Computed values

formula; space group; system; method; remark; electron effective mass [m_e]
CH₇N₇O₄; Pc; under biaxial strain of +1.2% in the (001) plane; DFT (LDA); doubtful; 6.40
Sc₃Ga₂Al₃P₈; Cmm2; under biaxial strain of -0.8% in the (001) plane; DFT (LDA); -; 0.32